Computed values

- the reaction CH3CH2I* → CH2CH2I* + H* on Rh(111) precovered with 5.0 I per nm², 1.01 nm² cell: optB88-vdW//rev-vdW-DF2 (remark: not checked against measurements; an adsorbed state may be short-lived) ΔE of reaction with adsorbates at infinite separation 0.71 eV
- acac loss from adsorbed Ir(CH2CH)(acac), giving Ir(CH2CH)* + acac*, on Ir(100), acac: acetylacetonate: optB88-vdW//rev-vdW-DF2 (remark: this method puts whole depositions too far uphill) ΔE of reaction with adsorbates at infinite separation 0.04 eV